{"formula": "La3Cr2Ga7", "sg": "Cmmm", "xc": "GGA-PBE", "magnetic moment [μB/atom]": 0.47}
{"formula": "Ba2TiMnO6", "sg": "#123", "xc": "HSE", "remark": "not the ground state", "magnetic moment [μB/atom]": 0.30}